InTlK2O4 (P2/m), Zn dopant on an In site, 1/4 substitution; PBE0; computed widest gap in the density of states around EF: 1.890 eV; computed energy of the lowest unoccupied state relative to the highest occupied state: 1.198 eV; total spin moment per cell: 1 Bohr magnetons; maximum site-projected spin moment: 0.263 Bohr magnetons